Simulation summary

| compound | symmetry | method | near-Fermi-level density of states (DOS, window half-width ≈ 0.2 eV) [states/eV per atom] | electron spin polarization in an energy window around EF [%] | max. atomic spin moment ms [μ_B] |
|---|---|---|---|---|---|
| Cu3Fe2 | I4/mmm, no. 139 | AM05 | 0.787 | -57.81 | 2.589 |